Computed values

formula	space group	case	theory	remark	result
B2NP	I-42d	+2% uniaxial strain parallel to [100]	DFT (r2SCAN)	-	energy relative to the unstrained structure 4.872 meV/atom; uniaxial stress (tension positive) 9.375 GPa
Nb2PtNi	I4/mmm	-	N12	-	volume per atom 15.0 Å^3/atom
Rb2VCl3F	Immm	+2.4% uniaxial strain parallel to [001]	DFT (r2SCAN)	not the ground state; without LO-TO splitting	highest-frequency Γ mode without LO–TO splitting 370 cm^-1
BaPdAs2	Cmcm	-	DFT (r2SCAN)	without LO-TO splitting	highest-frequency Γ mode without LO–TO splitting 196 cm^-1
RbLiCdF6	P312	-	DFT (r2SCAN)	-	ρ 3.486 g cm⁻³; mean distance to the closest neighbouring atom 2.093 Å; lattice constant a 5.337 Å; c lattice constant 6.158 Å
K2AlInTe4	I-42m	-	DFT (PBEsol)	-	electron effective mass m* 0.31 m_e
RuSe2 (ruthenium diselenide)	C2/m	sheared by +1.2% between the [001] and [010] axes	r2SCAN+D3(BJ)	without LO-TO splitting	highest-frequency Γ mode without LO–TO splitting 326 cm^-1
Sc3Pd2Zn3	P-62m	-	HSE12s	-	calculated electronic band gap 0.00 eV